Simulation summary

Ca1 Ge2 Zn1 in R3̄m
functional: HSE
remark: doubtful
mean Fermi velocity ⟨vF⟩: 6.648 10⁵ m/s

Ba1 Br1 P1 Sr1 in R3m
functional: PET-OMAD-S (machine-learned potential)
volume per atom: 33 Å³ per atom

CsCl-type RuHf
functional: PET-OMAD-S (machine-learned potential)
bulk elastic modulus: 196 GPa

Ag1 Ba2 in I4/mmm
functional: HISS
lowest optical phonon frequency at Γ (imaginary shown as negative): 49.84 cm⁻¹

Rb4 S1 Se1 in P4/mmm, +0.5% biaxial strain parallel to (001)
functional: vdW-DF-cx
volume per atom: 40 Å³ per atom

Au1 In1 Sc2 in P4/mmm, 2 GPa
functional: GGA-PBEsol
computed bandgap energy: 0.0 eV

As1 P1 Zr1 in P4/nmm
functional: PET-OMat-S (machine-learned potential)
lowest optical phonon frequency at Γ (imaginary shown as negative): 76.24 cm⁻¹

Ba2 Lu2 O5 in P4/mmm, -3% biaxial strain parallel to (001)
functional: GGA-PBEsol
volume per atom: 16 Å³ per atom

Al2 La2 Se3 Te1 in Pm, same cell size and shape as La₂Ga₂TeSe₃
functional: BLYP
computed smallest direct gap: 0.754 eV

MAX-phase Nb₂GaC, -0.75% biaxial strain parallel to (0001)
functional: mBEEF
DOS near EF (about ±0.2 eV): 0.409 states/eV per atom
strain energy: 1.415 meV atom⁻¹
avg. in-plane stress (+ = tension): -2.117 GPa

Cs1 S2 Sn1 Te1 in P1
functional: GGA-PBEsol
theoretical density: 4.164 g cm⁻³
mean nearest-neighbor separation: 2.643 Å
lattice parameter a: 7.100 Å
cell length b: 7.486 Å
lattice parameter c: 7.856 Å
mean S NN distance: 2.269 Å

N5 Ta4 Ti1 in P6̄m2
functional: DFT-LDA
DOS near EF (about ±0.2 eV): 0.307 states/eV per atom